DFT results

Compound & Symmetry & Functional & Result \\
\hline
ZrSn(BO3)2 & R-3 & r²SCAN & effective hole mass parallel to the ab plane 1.8 m₀; hole eff. mass (c direction) 1.5 m₀ \\
Nb4P2S21 & C2 & r2SCAN+rVV10 shifted to the HSE06 gap & zero-frequency electronic refractive index 2.50; electronic part of the relative permittivity (εel) 6.27; n(589 nm) 2.68; long-wavelength birefringence 0.197; birefringence at 589 nm 0.286; direct-transition absorption onset at α = 1 × 10⁴ cm⁻¹ 2.53 eV \\
Sc2PBr2 & P-3m1 & r2SCAN+rVV10 & closest Sc–P contact distance 2.59 angstrom; closest Sc–Br contact distance 2.77 angstrom \\
AgHBr & Fmmm & r2SCAN+rVV10 & average Bader charge of Ag 0.43 e; average Bader charge of H -0.01 e; average Bader charge of Br -0.43 e \\
KCe2Br6 & C2/m & r2SCAN+U & spacing between the uppermost valence band and the next one of like spin 0.99 eV \\
LaPd9In2 & P4/mmm & r²SCAN & unscreened free-carrier plasma energy ħω_p 3.35 eV; lowest bare plasma energy over all polarisations 2.61 eV; αs (opaque sample) 42 %; luminous transmittance of a 10 nm thick film 18 %; hyperbolic spectral bandwidth Δ(ħω) 0.00 eV; mean interband ε″ (800–2500 nm) 38 \\
SrCu2As2 & I4/mmm & r²SCAN & average Bader volume of Sr 18.3 Å³; average Bader volume of Cu 14.2 Å³; average Bader volume of As 24.0 Å³ \\
KFeB4O6F3 & P2_1/c & r2SCAN+U & distance to the convex hull 0.0 meV per atom; density ρ 3.15 g/cm3 \\